Simulation summary

formula; system; functional; remark; result
clean Ru(0001); "reaction [C6H13S]* + Ru(tmm)(CO)3 → [C6H13S]Ru(tmm)(CO)2* + CO (Ru(tmm)(CO)3 = tricarbonyl(trimethylenemethane)ruthenium) at a full inhibitor layer of hexanethiol (bound by HexSH → C6H13S* + ½ H2; 5.7 per nm²), slab cell with a surface area of 1.57 nm²"; r2SCAN+rVV10; "not checked against measurements; a higher saddle may lie on the way; from a constrained structure, not a true saddle"; "ETS − E(separated reactants) 2.10 eV; barrier height measured from the adsorbed state 2.42 eV"
amorphous HfO2 with 6.7 OH/nm²; "reaction O-H* + Hf(MeCp)2Me(OMe) → O-Hf(MeCp)2(OMe)* + CH4 (Hf(MeCp)2Me(OMe) = methoxo(methyl)bis(methylcyclopentadienyl)hafnium) at a full inhibitor layer of acetylacetone (enol) (bound by Hacac + OH* → C5H7O2* + H2O; 3.3 per nm²), less one molecule per cell,, slab cell with a surface area of 1.19 nm²"; HSE06-D3(BJ)//r2SCAN+rVV10; "not checked against measurements; an unconfirmed saddle; one patch of a glass that a learned potential made"; "ETS − E(separated reactants) 1.14 eV; barrier height measured from the adsorbed state 2.07 eV; TS energy on the inhibited surface relative to that on the uninhibited surface, each at its best site 1.80 eV"
amorphous Si3N4 film surface with NH2 and NH site densities of 4.3 and 4.3 nm⁻², respectively; "reaction [C2H2N3]* + Ru(EtCp)2 → EtCp* + [C2H2N3]Ru(EtCp) (Ru(EtCp)2 = bis(ethylcyclopentadienyl)ruthenium) at a full inhibitor layer of 1,2,4-triazole (bound by triazole + NH2* → C2H2N3* + NH3; 3.4 per nm²), slab cell with a surface area of 1.16 nm²"; optB88-vdW//r2SCAN+rVV10; "not checked against measurements; from a constrained structure, not a true saddle; its edge-sharing tetrahedra may be unusually reactive; one patch of a glass that a learned potential made; the slab has a lower form"; "ETS − E(separated reactants) 3.67 eV; barrier height measured from the adsorbed state 4.76 eV"
clean Co(0001); "reaction [C5H14NSi]* + Hf(NMe2)4 → NMe2* + [C5H14NSi]Hf(NMe2)3* (Hf(NMe2)4 = tetrakis(dimethylamido)hafnium) at a full inhibitor layer of (dimethylamino)trimethylsilane (bound by SiMe3(NMe2) → SiC5H14N* + ½ H2; 2.0 per nm²), less one molecule per cell,, slab cell with a surface area of 1.47 nm²"; r2SCAN+rVV10; "not checked against measurements; a structure isn't fully relaxed; from a constrained structure, not a true saddle"; "ETS − E(separated reactants) 0.94 eV; barrier height measured from the adsorbed state 2.10 eV"